DFT results

Calculations on GaFeVC (P$\bar{3}$m1, No. 164) with DFT (LDA) yield a formation energy of -0.38 eV/atom.